Crystal  Case  Functional  Stretched O-H bond length in the TS geometry (bond breaking) [Å]  Rigid-slab imaginary frequency at the first-order saddle point, given as a positive number [1/cm]  net Bader charge on the adsorbate in the activated complex [e]  ΔE_ZPE‡ for the forward reaction [eV]
H abstraction from CH3OH* forming CH3O* and H* on Ru(0001) functionalized with 2.5 acac per nm²  1.59 nm² cell, acac: acetylacetonate  rev-vdW-DF2  1.40  1100  -0.36  -0.25